MgBa3Sb2O9 (P63/mmc)
functional: BLYP
E_f: -2.28 eV atom⁻¹

Sn2ZnK2Se6 (P4/ncc)
functional: optB86b-vdW
E_f: -0.72 eV atom⁻¹

Hg3Bi2S2Cl8 (C2/m)
functional: DFT (PBEsol)
E_f: -0.78 eV atom⁻¹

antiferroelectric orthorhombic sodium niobate (Pbcm)
functional: r2SCAN meta-GGA
E_f: -2.74 eV atom⁻¹
expt.: formation enthalpy -1315.9 kJ/mol (298 K)

hafnium germanate (I41/a)
functional: RPBE
E_f: -2.34 eV atom⁻¹

In3Tm (Pm-3m)
functional: MACE-MPA-0 (a learned potential that was trained on PBE), at its own relaxed structure and not DFT's
E_f: -0.38 eV atom⁻¹

c-boron arsenide
functional: vdW-DF3-opt2
E_f: -0.03 eV atom⁻¹

L12 LaPd3 (Pm-3m)
functional: r²SCAN0
E_f: -1.03 eV atom⁻¹

kagome Sn2Fe3
functional: HSEsol
E_f: 0.00 eV atom⁻¹

InRbS2 (C2/c)
functional: B3LYP
E_f: -1.14 eV atom⁻¹

lithium tungstate (R-3)
functional: PET-OMATPES (a learned potential that was trained on r²SCAN), at its own relaxed structure and not DFT's
E_f: -2.39 eV atom⁻¹
expt.: formation enthalpy -1603 kJ/mol

tetragonal BaO2 (I4/mmm)
functional: PBE0
E_f: -1.94 eV atom⁻¹
expt.: formation enthalpy -630 kJ/mol (tetragonal, 298 K)